With r2SCAN, we obtain for Sn2Pd2ZrSc in R3m, no. 160 a bulk modulus of 115 GPa.

With r2SCAN+U+rVV10, we obtain for MnCu2K2Cl6 in C2/m, no. 12 a Neel temperature of 3.9 K, a mean field temperature of 9.8 K and a Curie Weiss temperature of -15 K.

Calculations on Rh2PtAl in Cmmm with r2SCAN yield a mean Bader basin volume (Rh) of 16.7 Å³, a mean Bader basin volume (Pt) of 16.7 Å³ and a mean Bader basin volume (Al) of 6.0 Å³.

Calculations on C6H8Cl2CuN2 in C2/m, no. 12 with r2SCAN+rVV10 yield an electrons per atom (filled shells, N 2p) of 3.5, a band centre from the valence band top (filled shells, N 2p) of -5.40 eV, an electrons per atom (filled shells, H 1s) of 0.7, a band centre from the valence band top (filled shells, H 1s) of -5.54 eV, an electrons per atom (filled shells, Cu 3d) of 9.3 and a band centre from the valence band top (filled shells, Cu 3d) of -2.15 eV.

Calculations on Ca2MnVO6 in P21/m with r2SCAN+U shifted to the HSE06 gap yield a refractive index at long wavelengths of 2.49, an electronic permittivity of 6.21, a refractive index at 589 nm of 2.83, a birefringence at long wavelengths of 0.068, a birefringence at 589 nm of 0.193 and an onset of direct absorption at 1 per μm of 2.13 eV.

Calculations on Ti4Mo5 in C2/m with r2SCAN yield a plasma frequency of 3.63 eV, a rms Fermi velocity of 2.76 ×10⁵ m/s, a resistivity times mean free path of 11.6 ×10⁻¹⁶ Ω m², a lowest plasma frequency of 3.41 eV, a highest plasma frequency of 3.96 eV and a resistivity times mean free path along best axis of 9.73 ×10⁻¹⁶ Ω m².

Calculations on Y2Ge2O7 in P-1 with r2SCAN yield an electron effective mass of 0.49 electron masses.

Calculations on the Mössbauer hyperfine parameters of 121Sb in La7SbS5 in Cmcm, no. 63 with r2SCAN+rVV10 yield an isomer shift against InSb (Sb) of 1.26 mm/s, a quadrupole coupling (Sb) of 4.59 mm/s, a field gradient Vzz (Sb) of -10.5 ×10²¹ V/m² and a field gradient's asymmetry (Sb) of 0.44.

With r2SCAN+rVV10, we obtain for AcHICl in R3m, no. 160 a bulk modulus of 24 GPa.

With r2SCAN+rVV10 shifted to the HSE06 gap, we obtain for Mg3Cs2S4 in Ibam, no. 72 an onset of direct absorption at 1 per μm of 4.82 eV, a computed onset above band gap of 0.28 eV, an onset of direct absorption at 10 per μm of 5.34 eV, a direct absorption at 589 nm of 0.00 per μm and an efficiency of an ideal solar cell 0.5 μm thick by direct absorption of 0.0 %.

With r2SCAN, we obtain for AuMg2Ba in Cmcm, no. 63 a wavelength (dip in reflectance) of 580 nm and a reflectance (dip in reflectance) of 52 %.

With r2SCAN, we obtain for YSrBO4 in P2_1/m, no. 11 a field gradient Vzz (Sr) of 4.39 ×10²¹ V/m², a field gradient's asymmetry (Sr) of 0.76, a quadrupole coupling size (Sr) of 32.4 MHz, a highest NQR line (Sr) of 5.13 MHz, a field gradient Vzz (Y) of 7.87 ×10²¹ V/m² and a field gradient's asymmetry (Y) of 0.88.